compound  symmetry  method  remark  result  experiment
rhombohedral Ni3SeO6  R3, No. 146  PET-OMat-S (machine-learned potential)  not the ground state  lowest optical phonon at the zone centre (negative if imaginary) 161.8 cm⁻¹  -
NaCl-type CdSe  -  LDA  -  bulk modulus 88 GPa  bulk modulus 74 GPa (6-coordinate, high-pressure phase)
orthorhombic PbSnSTe  Amm2, No. 38  MS2  -  hole mass (harmonic mean over directions) 0.168 m_e  -
rhombohedral GeSb2Te4  R-3m, No. 166  GGA-PBEsol  -  lattice constant a 4.246 Å; lattice constant c 38.83 Å; density 6.793 g/cm³; mean distance to the nearest neighbour 2.982 Å; shortest distance from Te to its first shell of neighbours 2.933 Å; longest distance from Te to its first shell of neighbours 3.244 Å  a = 4.24, c = 41.125 Å (stable, layered), density 6.467 g/cm³ (stable, layered, calculated from lattice parameters)